{"formula": "Hf4VS6Se4", "sg": "P3m1", "case": "on the lattice of Hf4ZrS6Se4", "xc": "optB88-vdW", "net magnetic moment [μB per atom]": 0.07}